DFT results

Within r2SCAN, tetragonal ScNi4P2 [No. 136] is found to have a formation enthalpy of -0.86 eV/atom. Within r²SCAN+U, monoclinic Cs3Co2O5 [No. 8] is found to have a formation enthalpy of -1.36 eV/atom. tetragonal Na3VO4 [No. 121] was studied in r²SCAN+D3, where its formation enthalpy equals -2.34 eV/atom. In experiments on Na3VO4 (phase not stated), the formation enthalpy is -420 kcal/mol (298 K). Li2BaGeSe4 [I-42m] was studied in HSEsol, where its formation enthalpy equals -1.31 eV/atom. AuPH [R-3m] was studied in r2SCAN, where its formation enthalpy equals -0.05 eV/atom. Within r²SCAN+rVV10, Cu2ThSe3 [Cmc21] is found to have a formation enthalpy of -1.07 eV/atom. hexagonal CsPF6 [No. 194] was studied in r2SCAN, where its formation enthalpy equals -3.04 eV/atom. Experiment gives CsPF6 (Fm-3m) a formation enthalpy of -2379 kJ/mol (298 K). Mo2ZnN [P-6m2] was studied in r2SCAN, where its formation enthalpy equals -0.20 eV/atom. tetragonal PdO [No. 131] (ISPIN = 1) was studied in r2SCAN, where its formation enthalpy equals -0.59 eV/atom. In the lab, PdO (P42/mmc) shows a formation enthalpy of -115.5 kJ/mol (298.15 K). triclinic Na4WO5 [No. 2] was studied in PBE, where its formation enthalpy equals -1.98 eV/atom. Within HSE06, rhombohedral CaHfN2 [No. 166] is found to have a formation enthalpy of -1.64 eV/atom. tetragonal LiMgAlAs2 [No. 115] was studied in r2SCAN, where its formation enthalpy equals -0.66 eV/atom.